Simulation summary

Calculations on B2 HoAu with r²SCAN yield a shear modulus of elasticity of 36.1 GPa, a tensile modulus of 96.6 GPa, a Poisson's ratio ν of 0.34, a mass density of 13.4 g cm⁻³, an inverse volume compressibility of 101 GPa and a universal anisotropy index A^U of 0.01.
Calculations on Y4RuIn [F-43m] with r²SCAN yield a reflectance (λ = 450 nm) of 55 %, a reflectance (λ = 550 nm) of 54 %, a reflectance (λ = 633 nm) of 49 % and a reflectance (λ = 650 nm) of 49 %.